DFT results

When monoclinic Sc2CuSi [No. 11] is calculated with r²SCAN+rVV10, the magnetic moment is 0.20 μB per atom.
We ran r²SCAN on Mg2Mn2Ta2O9 [P-3c1] and found that its shear modulus is 68 GPa and its Young's modulus is 179 GPa.
We ran r²SCAN+rVV10 on the (114) tetragonal AgCuHgSnTe4 surface [No. 82] and found that its surface energy is 0.46 J/m².
When rhombohedral Mo2O3 (dimolybdenum trioxide) [No. 167] is calculated with r²SCAN+U, the elongation of the equilibrium shape is 1, the flatness of the equilibrium shape is 1.12, the share of the equilibrium shape on its main form of face is 54 %, the mean surface energy of the equilibrium shape is 1.62 J/m², the formation energy of a 5 nm particle is -1.766 eV per atom and the sphericity of the equilibrium shape is 0.91.